Compound & Space group & System & Theory & Remark & Result \\
\hline
BaIr$_2$O$_6$ (barium iridium oxide) & P$\bar{3}$1m, No. 162 & - & BLYP & - & density of states N(E) averaged over approximately E$_F$ ± 0.4 eV 0.601 states/eV per atom \\
intermetallic Y$_4$PtGa$_{12}$ & Im$\bar{3}$m, No. 229 & In$_\text{Ga}$ (12-fold site), 1-in-24 replacement & r²SCAN & - & density of states N(E) averaged over approximately E$_F$ ± 0.4 eV 0.230 states/eV per atom \\
Y$_2$Sc$_6$O (yttrium scandium oxide) & Fm$\bar{3}$m, No. 225 & Ti$_\text{Y}$, 1-in-8 replacement & HSE06 & - & density of states N(E) averaged over approximately E$_F$ ± 0.4 eV 1.180 states/eV per atom \\
C16 Al$_2$Cu & - & Mg$_\text{Cu}$, 6.25% Mg doping & PBEsol & doubtful: the k-mesh, or the interpolation on it, may be too coarse & density of states N(E) averaged over approximately E$_F$ ± 0.4 eV 0.345 states/eV per atom \\
intermetallic Sr$_5$Al$_6$ & P$\bar{6}$m2, No. 187 & La$_\text{Sr}$ (14-fold site), 1-in-20 replacement & HISS & - & density of states N(E) averaged over approximately E$_F$ ± 0.4 eV 0.464 states/eV per atom \\
NbMnRh6 & P4/mmm, tetragonal & - & r²SCAN & - & density of states N(E) averaged over approximately E$_F$ ± 0.4 eV 0.880 states/eV per atom; spin polarisation in the vicinity of the Fermi level 13.87 %; maximum local spin moment 3.953 μB \\
In$_2$Ga$_6$N$_7$Sb & Pm, No. 6 & neutral Li$_\text{i}$, 32-site supercell & HSE06 & - & density of states N(E) averaged over approximately E$_F$ ± 0.4 eV 0.082 states/eV per atom \\
intermetallic Pt$_9$ZnIn$_2$ & P4/mmm, No. 123 & Cd$_\text{In}$, 1-in-4 replacement & HSE06 & - & density of states N(E) averaged over approximately E$_F$ ± 0.4 eV 0.587 states/eV per atom \\
SrAgSi (strontium silver silicide) & I$\bar{4}$m2, No. 119 & Pd$_\text{Ag}$, 1-in-10 replacement & HSE06 & - & density of states N(E) averaged over approximately E$_F$ ± 0.4 eV 0.469 states/eV per atom \\
SrMg$_4$Ge$_3$ (strontium magnesium germanide) & P4/mmm, No. 123 & - & TM & doubtful: the cell isn't fully relaxed & density of states N(E) averaged over approximately E$_F$ ± 0.4 eV 0.197 states/eV per atom \\
C54 TiSi2 & Fddd & Fe substituting for Ti, 1 in 12 & GAM & - & density of states N(E) averaged over approximately E$_F$ ± 0.4 eV 0.345 states/eV per atom \\
HfZr$_3$CN$_3$ & P4mm, No. 99 & neutral Zr$_\text{Hf}$, 32-site supercell & HISS & - & density of states N(E) averaged over approximately E$_F$ ± 0.4 eV 0.236 states/eV per atom \\